Simulation summary

r²SCAN run on VWMo4 (Cmmm) finished: real part of the dielectric constant at a wavelength of 633 nm = -0.30, imaginary permittivity ε″ at 633 nm = 27
r²SCAN run on Ti8Ga2C3N3 (P-3m1) finished: real part of the dielectric constant at a wavelength of 633 nm = -4.0, imaginary permittivity ε″ at 633 nm = 26